Simulation summary

the gas-phase reaction InH3(NCMe) → InH3 + MeCN (NCMe: acetonitrile) was studied in PBE0-D3(BJ) (remark: this method missed its lab check), where its bond-breaking enthalpy at 298 K equals 50.4 kJ mol⁻¹ and its reaction entropy ΔSr (298 K, 1 bar) equals 109 J/(mol K).
oxygen impurity at the CSL Σ9 (114)[1-10] symmetric tilt boundary in fcc copper (one solute atom per 1.08 nm²) was studied in DFT (PBEsol) (remark: only its sign in r2SCAN was checked against measurements), where its solute-induced change in the work of separation per solute atom in the Rice-Wang model, lowest-energy site on either fracture surface (negative = embrittling) equals -1.56 eV.
the gas-phase dissociative electron attachment e⁻ + GeMeI2 → GeI2 + CH3⁻ was studied in PBE0-D3(BJ)//ωB97X-D3(BJ) (remark: not checked against measurements), where its thermochemical threshold at 0 K equals 1.54 eV.
Within HSE06 on r²SCAN geometries, an O atom (neighbours Ga at 1.88 Å (which has 5 O), Zn at 2.02 Å (5 O), In at 2.21 Å (6 O), In at 2.38 Å (4 O); 3.44 Å from the defect) at an O vacancy (charge 0; the missing O was bonded to 1 In, 1 Ga and 2 Zn; nearest metals Zn at 1.7 Å, In at 1.7 Å, Ga at 2.0 Å, Zn at 2.4 Å and Zn at 3.5 Å) in a-InGaZnO (In:Ga:Zn = 2:1:3) (remark: such values missed their lab check; a learned potential made the glass; it may ionize in a larger cell; includes a lasting rearrangement of the glass) is found to have a ¹⁷O quadrupole coupling C_Q (eQV_zz/h) of -3.53 MHz and an EFG asymmetry parameter η of 0.57.
An In atom (neighbours O at 2.05, 2.07, 2.07 and 2.10 Å; nearest metal Ga at 2.98 Å; 2.12 Å from the defect) at an O vacancy (charge +2; the missing O was bonded to 4 In; nearest metals In at 2.1 Å, In at 2.2 Å, In at 2.6 Å, In at 2.9 Å and In at 3.5 Å) in a-InGaZnO (In:Ga:Zn = 2:1:1) was studied in r²SCAN ΔSCF (remark: not checked against measurements; a learned potential made the glass; without the cell's charged background, about 0.2 eV higher per unit of positive charge), where its In 3d BE shift vs. mean In BE of the defect-free film equals 0.25 eV.
Within RPBE//r²SCAN+rVV10, the etch step *PtCl + *Cl → PtCl2(g) (the Pt is an adatom, and takes Cl from the terrace) on Pt(111) + 3.7 Cl nm⁻² (terrace) (1.07 nm² cell) (remark: not checked against measurements; a higher saddle may lie on the way; its electronic state is in doubt; the saddle may be that of another motion) is found to have a forward activation energy of 0.33 eV and an activation energy of the reverse reaction, measured from the adsorbed products of 0.42 eV.
Within ωB97M-V//ωB97X-D3(BJ), the gas-phase dissociative electron attachment e⁻ + PH(NHMe)2 → PH(NHMe) + NHMe⁻ (remark: not checked against measurements) is found to have a thermochemical threshold at 0 K of 2.77 eV.
P3 Pd7 (R-3) (r2SCAN structure) was studied in DFT (r2SCAN), where its ρλ along the a axis at constant λ equals 23.5 ×10⁻¹⁶ Ω m², its product of bulk resistivity and electron mean free path for current along c, with constant mean free path equals 20.9 ×10⁻¹⁶ Ω m² and its resistivity × mean free path (constant MFP, based on direction-averaged conductivity) equals 22.5 ×10⁻¹⁶ Ω m².